DFT results

Compound & Space group & System & Functional & Remark & Electron affinity [eV] \\
\hline
Sc₂Bi₂Sb₂Te₉ & Cm & two-dimensional structure, 2 layers thick & rVV10 & - & 4.4 \\
RbNaCdO2 & - & (001) film, about 7 Å thick (on the ordered crystal's own axes) & HLE17 & - & 2.4 \\
InAuSb2 & P3m1 & (11-20) surface, 6.4 Å film & r2SCAN+D4 & - & 4.7 \\
MgBi2O6 & P42/mnm & (001) surface, 19.6 Å film & r2SCAN & - & 6.5 \\
Pb₃Sn₃S₂Se₄ (10-10) & P-3m1 & d_slab = 10.9 Å & r2SCAN & - & 4.0 \\
K₂SCl₄Br₂ (101) & I4/m & d_slab = 22.7 Å & LDA & - & 4.5 \\
ordered CdS₀.₇₅Te₀.₂₅ (11-20) & R3m & d_slab = 4.2 Å & BLYP+D3 & - & 3.1 \\
Mg₃S₂Se (010) & Immm & d_slab = 7.9 Å & PBEsol & - & 3.1 \\
ScSeS (010) & P-1 & d_slab = 9.6 Å & HISS & - & 3.7 \\
ordered In₀.₅Al₀.₅Se (010) & C2/c & d_slab = 12.1 Å & r2SCAN+rVV10 & - & 5.2 \\
Sb₂STe₂ & - & two-dimensional structure & HISS+SOC & doubtful & 4.5 \\
gallium selenide Ga₂Se₅ & C2/m & two-dimensional structure, 1 layer thick & r2SCAN+D3(BJ) & - & 3.9 \\
Ga₂STe₂ (100) & Imm2 & d_slab = 10.3 Å & LDA & - & 4.0 \\
InAl₂PSb₂ (11-20) & P3m1 & d_slab = 8.5 Å & MS-B86bl & - & 3.9 \\
francium sodium hydride FrNaH₂ & P4/nmm & (100) slab, d_slab = 4.5 Å & r2SCAN & - & 0.5 \\
Sc2S3 & P-3m1 & sheet, 3 layers & rMS-RPBEl & - & 4.8 \\